Simulation summary

Compound & Symmetry & Method & Result & observed \\
\hline
monoclinic ZrV$_{3}$O$_{9}$ & Cc & r2SCAN+U & computed smallest valence-to-conduction band separation at the same k-point 1.82 eV; computed electronic band gap E$_{g}$ with SOC included 1.80 eV & - \\
Sc2GeTe4 & C2/m & HSE06 & computed smallest valence-to-conduction band separation at the same k-point 1.27 eV; computed electronic band gap E$_{g}$ with SOC included 0.64 eV; crystal density 5.34 g/cc; decomposition energy (negative if stable) 45 meV atom⁻¹ & - \\
orthorhombic HfTaN$_{3}$ & Pnma & r2SCAN & computed smallest valence-to-conduction band separation at the same k-point 0.22 eV & - \\
NaCl-type strontium monoxide & - & HSE06 & computed smallest valence-to-conduction band separation at the same k-point 4.89 eV & smallest direct gap 5.79 eV (NaCl type, single crystal, 2 K, direct gap at X point) \\
monoclinic Cu$_{2}$B$_{2}$Se$_{3}$S & C2 & HSE06 & computed smallest valence-to-conduction band separation at the same k-point 2.36 eV; computed electronic band gap E$_{g}$ with SOC included 2.34 eV & - \\
Cu2GeTeS2 & Cc & r2SCANh & computed smallest valence-to-conduction band separation at the same k-point 0.53 eV; computed electronic band gap E$_{g}$ with SOC included 0.51 eV; crystal density 5.21 g/cc; decomposition energy (negative if stable) 56 meV atom⁻¹ & - \\
monoclinic Cu$_{2}$HgGeTe$_{2}$S$_{2}$ & C2 & HSE06 & computed smallest valence-to-conduction band separation at the same k-point 0.64 eV; computed electronic band gap E$_{g}$ with SOC included 0.56 eV & - \\
orthorhombic MgZnSnO$_{4}$ & Imma & HSE06 & computed smallest valence-to-conduction band separation at the same k-point 3.98 eV & - \\
rhombohedral RbHf$_{2}$Sb$_{3}$O$_{12}$ & R$\bar{3}$c & PBE0 & computed smallest valence-to-conduction band separation at the same k-point 5.62 eV; crystal density 4.98 g/cc & - \\
orthorhombic Ag$_{2}$CuPS$_{4}$ & Pmn2$_{1}$ & HSE06 & computed smallest valence-to-conduction band separation at the same k-point 2.18 eV; computed electronic band gap E$_{g}$ with SOC included 2.18 eV & - \\
monoclinic BaSr(O$_{2}$)$_{2}$ & C2/m & r2SCAN & computed smallest valence-to-conduction band separation at the same k-point 3.36 eV & - \\
tetragonal Ba$_{3}$Y$_{2}$O$_{6}$ & I4/mmm & HSE06 & computed smallest valence-to-conduction band separation at the same k-point 4.03 eV & - \\